Computed values

## reaction Ru(dmbd)(CO)3* + O* → Ru(dmbd)(CO)2* + CO2* on Ru(10-15), dmbd: 2,3-dimethylbutadiene
harmonic transition-state theory on RPBE//rev-vdW-DF2 results
remark: a bond is so stretched that an adsorbate may be little more than its pieces; the barrier may be far too high, as the path may not begin at the reactant's lowest pose; only an estimate, as no saddle converged
common logarithm of the rate constant of the back reaction in s⁻¹ per site, at 300 °C and unit coverages: 1.6